Computed values

SnInAgTe3Se in No. 1
functional: optB88-vdW
remark: doubtful: it includes the strain energy of another functional's geometry
energy of mixing from AgInSnTe4 and AgInSnSe4 in the I-4 structure: 4.869 meV/atom